DFT results

Within r2SCAN molecular dynamics, the recoil ejection of H from the surface of a-SiO2 with free OH (reconstructed) + 5.5 HF nm⁻² (kick along the outward normal to the H atom and not to its ligands, which has 1 H-F bond to the surface or its ligands and lies 2.42 Å below the highest atom, 1.45 nm² cell at 0 K, one trajectory after a recoil of 6.378 eV, the departing fragment being the kicked atoms with any ligands that hung on them, less any that have broken away) (remark: a learned potential made the glass) is found to have a spin moment integrated in the departing fragment's atomic spheres at 35.71 fs of 0.26 μB. Within r2SCAN molecular dynamics, the recoil ejection of HfS from the surface of S-substituted reconstructed clean monoclinic HfO2(001), with 2.8 S per nm² on O sites (Hf at z_top − 1.16 Å (z_top = highest atom), HfS kicked as one unit along the outward normal with its shared ligands, bonded to the surface via 4 Hf-O, 1 Hf-S and 1 S-Hf, A = 1.06 nm², T = 0 K, 18.43 eV recoil, single trajectory, fragment = kicked atoms + ligands that went with them − any that came off) is found to have a spin moment integrated in the departing fragment's atomic spheres at 14.19 fs of 0.00 μB, a spin moment integrated in the departing fragment's atomic spheres at 26.15 fs of 0.00 μB, a spin moment integrated in the departing fragment's atomic spheres at 41.77 fs of 0.00 μB, a spin moment integrated in the departing fragment's atomic spheres at 59.04 fs of 0.00 μB, a spin moment integrated in the departing fragment's atomic spheres at 77.04 fs of 0.00 μB and a spin moment integrated in the departing fragment's atomic spheres at 101.03 fs of 0.00 μB. The recoil ejection of AlF from the surface of initially bare Al(100), then modified (added F: 3.1 per nm²) (kick along the outward normal to the group AlF as a whole with ligands that it shared with its neighbours, which has 7 Al-Al and 1 F-Al bonds to the surface and whose Al lies 3.82 Å below the highest atom, 1.27 nm² cell at 0 K, one trajectory after a recoil of 5.907 eV, the departing fragment being the kicked atoms with any ligands that hung on them, less any that have broken away) was studied in r2SCAN molecular dynamics, where its spin moment integrated in the departing fragment's atomic spheres at 155.12 fs equals 0.00 μB, its spin moment integrated in the departing fragment's atomic spheres at 194.35 fs equals 0.00 μB, its spin moment integrated in the departing fragment's atomic spheres at 249.92 fs equals 0.00 μB, its spin moment integrated in the departing fragment's atomic spheres at 312 fs equals 0.00 μB and its spin moment integrated in the departing fragment's atomic spheres at 347.32 fs equals 0.00 μB.